{"formula": "K2NaLuF6", "sg": "I4/m", "xc": "AM05", "remark": "doubtful: it includes the strain energy of another functional's geometry", "formation energy [eV per atom]": -3.24}
{"formula": "GeCl4", "sg": "I-42m", "xc": "RPA@r2SCAN", "formation energy [eV per atom]": -1.07}
{"formula": "InAlBAs3", "sg": "Pmn21", "xc": "optPBE-vdW", "formation energy [eV per atom]": -0.09}
{"formula": "In4AsBi3", "sg": "Pmm2", "xc": "r2SCAN", "formation energy [eV per atom]": -0.14}
{"formula": "ZnGa2Se2S2", "sg": "C2", "xc": "PET-OMat-S+D3(BJ) (machine-learned potential)", "formation energy [eV per atom]": -0.72}
{"formula": "ScAlN2", "sg": "P2/m", "xc": "r2SCAN", "formation energy [eV per atom]": -1.74}
{"formula": "NbV5Sn2", "sg": "P-4m2", "xc": "r2SCAN+SOC", "remark": "doubtful: it includes the strain energy of another functional's geometry", "formation energy [eV per atom]": -0.10}
{"formula": "HfPt2B2", "sg": "I4/mmm", "xc": "BEEF-vdW", "formation energy [eV per atom]": -0.51}
{"formula": "Cu2HgIn2Se5", "sg": "Cm", "xc": "PBEsol+D3", "formation energy [eV per atom]": -0.32}
{"formula": "LiTaO3", "sg": "Cmmm", "xc": "HSE06", "formation energy [eV per atom]": -2.61, "expt.": "LiTaO3 (hexagonal, R3c): formation enthalpy = -1419.2 kJ/mol (298 K)"}
{"formula": "LaAlIn2O6", "sg": "R-3", "xc": "AM05", "formation energy [eV per atom]": -2.33}
{"formula": "HfS2", "sg": "C2/m", "xc": "SCAN+rVV10", "formation energy [eV per atom]": -1.78}
{"formula": "Ca2Pt3Rh", "sg": "R-3m", "xc": "r2SCAN", "formation energy [eV per atom]": -0.92}
{"formula": "BSiGeP", "sg": "Cc", "xc": "RPA@r2SCAN", "formation energy [eV per atom]": -0.13}
{"formula": "TaPtS3Se", "sg": "P3m1", "xc": "rVV10", "formation energy [eV per atom]": -0.41}
{"formula": "CsRbAuF6", "sg": "Cm", "xc": "r2SCAN", "formation energy [eV per atom]": -2.04}
{"formula": "MgCd2Zn2Te5", "sg": "Imm2", "xc": "LDA", "formation energy [eV per atom]": -0.47}
{"formula": "Ti4S5", "sg": "I4/m", "xc": "PBEsol", "formation energy [eV per atom]": -1.49}
{"formula": "Ba2MgS2Cl2", "sg": "I4/mmm", "xc": "rev-vdW-DF2", "formation energy [eV per atom]": -2.25}
{"formula": "VMoP2", "sg": "Imm2", "xc": "r2SCAN+D3(BJ)-ATM", "formation energy [eV per atom]": -0.83}
{"formula": "BaSrPdPtH8", "sg": "Cm", "xc": "LDA", "remark": "doubtful: it includes the strain energy of another functional's geometry", "formation energy [eV per atom]": -0.58}
{"formula": "B2In2PAs3", "sg": "Cm", "xc": "LDA", "remark": "doubtful: it includes the strain energy of another functional's geometry", "formation energy [eV per atom]": 0.22}
{"formula": "LiNCO", "sg": "Cmcm", "xc": "r2SCAN+D3(BJ)", "formation energy [eV per atom]": -0.32}
{"formula": "Sn2Ge3", "sg": "R3m", "xc": "HSE06", "formation energy [eV per atom]": 0.05}
{"formula": "InGaPSb", "sg": "Pm", "xc": "PBEsol", "formation energy [eV per atom]": -0.13}
{"formula": "Mg3Be2CdTe6", "sg": "Cm", "xc": "PET-OMat-S (machine-learned potential)", "formation energy [eV per atom]": -0.59}
{"formula": "K2BaMnBr6", "sg": "P-3m1", "xc": "LDA", "remark": "doubtful: it includes the strain energy of another functional's geometry", "formation energy [eV per atom]": -1.68}
{"formula": "WVN", "sg": "P2/m", "xc": "r2SCAN", "formation energy [eV per atom]": -0.56}
{"formula": "Sn4PbTe5", "sg": "I4", "xc": "PBEsol", "formation energy [eV per atom]": -0.31}
{"formula": "Rb2TaSBr5", "sg": "I4mm", "xc": "rev-vdW-DF2", "formation energy [eV per atom]": -1.61}
{"formula": "Mg4SiGeO8", "sg": "F-43m", "xc": "PBEsol", "formation energy [eV per atom]": -2.66}
{"formula": "RbK2Cu3AsP", "sg": "R3m", "xc": "r2SCAN", "formation energy [eV per atom]": -0.41}